Simulation summary

Crystal & Space group & Case & Method & Remark & Result \\
\hline
Sr2TiRuO6 & No. 225 & neutral ruthenium monovacancy, simulation box of 40 atoms & HSE12 & - & net spin magnetisation per cell 8 Bohr magnetons; maximum site-projected spin moment 1.837 Bohr magnetons \\
HInO2 & P213 & Cd substituting for In, 1 in 8 & PBEsol & - & net spin magnetisation per cell 1 Bohr magnetons; maximum site-projected spin moment 0.101 Bohr magnetons \\
CaInCl3 & Cmcm & neutral H interstitial, 30-atom cell & LDA & - & net spin magnetisation per cell 0.999 Bohr magnetons; maximum site-projected spin moment 0.315 Bohr magnetons \\
K3LaBr6 & No. 148 & substitutional strontium on the potassium site (site 1 of 2), substituted fraction x = 1/12 & r2SCAN+rVV10 & doubtful: the moment doesn't fit the electron count, so bands are partly filled on this k-mesh & net spin magnetisation per cell 0.773 Bohr magnetons; maximum site-projected spin moment 0.193 Bohr magnetons \\
Ba2Zr3O8 & No. 12 & neutral barium monovacancy, simulation box of 26 atoms & PBEsol & doubtful: the cell isn't fully relaxed & net spin magnetisation per cell 2 Bohr magnetons; maximum site-projected spin moment 0.485 Bohr magnetons \\
La2Cu3MnGe4 & C222 & In substituting for Ge (site 1 of 3), 1 in 12 & HSE06 & doubtful & net spin magnetisation per cell 12.83 Bohr magnetons \\
silver(I) nitrate & No. 167 & neutral nitrogen monovacancy, simulation box of 30 atoms & r2SCAN+D3(BJ) & - & net spin magnetisation per cell 1 Bohr magnetons; maximum site-projected spin moment 0.304 Bohr magnetons \\
cubic yttria & No. 206 & substitutional vanadium on the yttrium site (site 1 of 2), substituted fraction x = 1/16 & PBEsol & - & net spin magnetisation per cell 2 Bohr magnetons; maximum site-projected spin moment 1.649 Bohr magnetons \\